perovskite SrTiO3 with 4 Ca for Sr and 4 Zr for Ti in 8 formula units, one quasi-random cell, stress-free, space group P1, pseudocubic axes a ≤ b ≤ c, single domain at 0 K and fixed strain by LDA (remark: the same calculation in r2SCAN+rVV10 missed its lab check; the perovskite cell's tilts and polarity may come from its cation order; the cell is polar, so this may be a frozen ferroelectric's response; omits the quantum motion that keeps real SrTiO3 non-polar) => ε_r along a between E = −1 and +1 MV/cm 88.0, dielectric polarisation induced along a by a 1 MV cm⁻¹ field in the lower-permittivity sense 5.98 μC/cm², a-axis stored energy density U at 1 MV/cm for the stiffer polarity 2.69 J/cm³, ΔP_a at E = 1 MV/cm (softer polarity) 9.42 μC/cm², W_st (1 MV/cm, E ∥ a, softer sense) 3.75 J/cm³
amorphous Ga-Zn oxide (Ga:Zn = 1:1), Zn atom (bonded to 4 O; 3.51 Å from the defect) at an O vacancy (charge 0; the missing O was bonded to 2 Ga and 1 Zn; nearest metals Ga at 1.2 Å, Ga at 1.7 Å, Zn at 2.7 Å, Ga at 3.1 Å and Zn at 3.3 Å) by r²SCAN (remark: not checked against measurements; a learned potential made the glass; with the core hole its sign may differ) => ΔE_B(Zn 1s, initial state) with respect to the pristine-film Zn average 0.06 eV, initial-state ΔBE(Zn 1s) vs. the same atom without the defect 0.05 eV